formula  system  theory  remark  result
a-InGaZnO4 (low density, 4.75 g/cc)  Zn atom (bonded to 4 O; 3.29 Å from the defect) at an O vacancy (charge +2; the missing O was bonded to 1 In and 3 Zn; nearest metals In at 2.0 Å, Zn at 2.0 Å, Zn at 2.3 Å, Zn at 3.1 Å and Zn at 3.2 Å)  LAK on r²SCAN geometries  such values missed their lab check; a learned potential made the glass  QCC C_Q for Zn-67 -22.3 MHz
amorphous In-Ga-Zn-O (In:Ga:Zn = 1:3:6)  Zn atom (bonded to 5 O at 2.01 to 2.16 Å) (the higher in coupling of 2 such), sample 4, generated by quenching, no defect introduced  LAK on r²SCAN geometries  such values missed their lab check; a learned potential made the glass  QCC C_Q for Zn-67 17.2 MHz
amorphous In-Ga-Zn-O (In:Ga:Zn = 3:1:2)  Zn atom (neighbours O at 1.97, 1.99 and 1.99 Å; H at 1.63 Å; nearest metal Zn at 2.84 Å; 1.63 Å from the defect) at interstitial H (charge -1; as H on metal; nearest metals Zn at 1.6 Å, Zn at 1.7 Å, Ga at 3.1 Å, In at 3.3 Å and In at 3.3 Å)  HSE06 on r²SCAN geometries  such values missed their lab check; a learned potential made the glass; usually not the lowest form at this charge; the sign means little, as η is near 1  QCC C_Q for Zn-67 13.7 MHz; EFG tensor asymmetry 0.87
amorphous In-Ga-Zn-O (In:Ga:Zn = 2:1:1)  Zn atom (bonded to 4 O at 1.91 to 2.08 Å), sample 1, generated by quenching, no defect introduced  HSE06 on r²SCAN geometries  such values missed their lab check; a learned potential made the glass; the sign means little, as η is near 1  QCC C_Q for Zn-67 -22.5 MHz
amorphous In-Ga-Zn-O (In:Ga:Zn = 1:1:4)  Zn atom (bonded to 4 O; 3.86 Å from the defect) at an O vacancy holding one H (charge -1; as H on metal; the missing O was bonded to 1 In and 3 Zn; nearest metals Ga at 1.5 Å, In at 1.8 Å, Zn at 2.5 Å, Zn at 2.6 Å and Zn at 3.3 Å)  HSE06 on r²SCAN geometries  such values missed their lab check; a learned potential made the glass; metals trap two of the electrons, and in HSE06 such forms are almost never as stable as charge +1; the sign means little, as η is near 1  QCC C_Q for Zn-67 22.0 MHz
amorphous oxide of In and Zn in the atomic ratio 2:1  Zn atom (bonded to 4 O; 3.35 Å from the defect) at an O vacancy holding one H (charge +1; as H on metal; the missing O was bonded to 3 In and 1 Zn; nearest metals Zn at 2.2 Å, In at 2.2 Å, In at 2.3 Å, In at 2.3 Å and Zn at 3.4 Å)  r2SCAN  such values missed their lab check; a learned potential made the glass  QCC C_Q for Zn-67 27.0 MHz; EFG tensor asymmetry 0.39
amorphous oxide of In and Zn in the atomic ratio 1:3  Zn atom (bonded to 4 O; 2.64 Å from the defect) at an O vacancy (charge +2; the missing O was bonded to 2 In and 2 Zn; nearest metals Zn at 1.8 Å, Zn at 2.4 Å, In at 2.6 Å, Zn at 2.6 Å and In at 2.7 Å)  r2SCAN  such values missed their lab check; a learned potential made the glass; the sign means little, as η is near 1  QCC C_Q for Zn-67 -17.7 MHz; EFG tensor asymmetry 0.98
amorphous oxide of Ga and Zn in the atomic ratio 1:1  Zn atom (bonded to 4 O; 3.70 Å from the defect) at an O vacancy holding two H (charge +2; as one H on metal and a hydroxyl; the missing O was bonded to 2 Ga and 1 Zn; nearest metals Ga at 1.7 Å, Ga at 2.1 Å, Zn at 2.2 Å, Zn at 3.3 Å and Zn at 3.5 Å)  HSE06 on r²SCAN geometries  such values missed their lab check; a learned potential made the glass  QCC C_Q for Zn-67 24.3 MHz
amorphous In-Ga-Zn-O (In:Ga:Zn = 1:3:2)  Zn atom (bonded to 4 O at 1.88 to 2.05 Å), sample 4, generated by quenching, no defect introduced  LAK on r²SCAN geometries  such values missed their lab check; a learned potential made the glass  QCC C_Q for Zn-67 -21.2 MHz